First-principles data

PrAsO3 [P21/m], (11-1) surface; r2SCAN; γ_surf: 0.48 J/m^2
ordered Ta0.5Nb0.5 [Cmmm], (100) surface; r2SCAN; r2SCAN E_ads(CH4, molecular): -0.12 eV
SmBi3O6 [Pa-3], (110) surface; r2SCAN; γ_surf: 0.52 J/m^2
CuCd2AlTe4 [Pmn2_1]; r²SCAN+rVV10; V/N: 30.6 Å³ per atom